{"formula": "cubic zinc telluride", "xc": "G₀W₀@r2SCAN", "theoretical G₀W₀ quasiparticle band gap [eV]": 2.62, "measured": "band gap = 2.26 eV (cubic, 300 K)"}
{"formula": "weberite-type La3TaO7", "xc": "G₀W₀@r2SCAN", "theoretical G₀W₀ quasiparticle band gap [eV]": 5.62, "measured": "band gap = 4.6 eV (orthorhombic weberite)"}